Computed values

| compound | space group | system | method | remark | result |
|---|---|---|---|---|---|
| a-InGaZnO4 obtained at a quenching rate of 3 K ps⁻¹ | - | O atom (bonded to 1 In, 1 Ga and 1 Zn at 1.84 to 2.22 Å), defect-free quenched configuration #3 | HSE06 on r²SCAN geometries | such values missed their lab check; a learned potential made the glass | quadrupole coupling C_Q of ¹⁷O -2.94 MHz |
| methylated a-SiO2 representing SiOCH, with surface densities of 2.8 nm⁻² for Si-CH3 and 1.4 nm⁻² for OH | - | RuO4 adsorbed, 1.45 nm² periodic slab model | rev-vdW-DF2//r²SCAN+rVV10 | not checked against measurements; a lower, reacted state exists; one patch of a glass that a learned potential made; the slab may have a lower form | molecular adsorption energy (negative if bound) -0.48 eV |
| Si | - | C_{i}-Zn_{Si} associate, charge -1, spin 1/2, about C2v symmetry, nucleus: Zn with 1 C at 1.94 Å and 2 Si at 2.29 Å, part of the defect, 1.94 Å from the atom with the most spin | r²SCAN on HSE06 geometries | a lower, rearranged state exists; the isotropic part lacks core polarization | isotropic ⁶⁷Zn hyperfine coupling a -19.3 MHz; axial ⁶⁷Zn hyperfine coupling b (A∥ = a + 2b) -2.16 MHz |
| clean (0001) surface of ruthenium | - | reaction RuO4 → RuO3* + O* at a full inhibitor layer of butylphosphonic acid (bound by BuPO3H2 → PC4H10O3* + ½ H2; 5.7 per nm²), 1.57 nm² periodic slab model | optB88-vdW//r²SCAN+rVV10 | not checked against measurements; from a constrained structure, not a true saddle; includes a rearrangement of the surface; the inhibitors move aside, over an unknown barrier; the reference layer relaxed to a lower form; the top may be a constrained point on the way into the layer | transition-state energy (relative to the separated reactants) 1.65 eV; shift of the transition-state energy by the inhibitor (inhibited less uninhibited surface, each at its best site) 6.21 eV |
| dissociation of adsorbed BBr into adsorbed B and Br on Mo(110) | - | - | r²SCAN+rVV10//rev-vdW-DF2 | not checked against measurements | reaction energy (each species adsorbed separately) -1.01 eV |
| HfO2 | Pca21 | Sr on Hf's site, in its lowest form at each charge | HSE06 | not checked against measurements | relaxation volume (charge -2, Fermi level at the valence band top) 14.9 Å³; relaxation volume (charge -2, Fermi level at the conduction band bottom) 12.1 Å³; slope of the formation energy with tensile biaxial strain in the (001) plane (charge -2, Fermi level at the valence band top) -269 meV/%; slope of the formation energy with tensile strain under uniaxial stress along [100] (charge -2, Fermi level at the valence band top) -37 meV/% |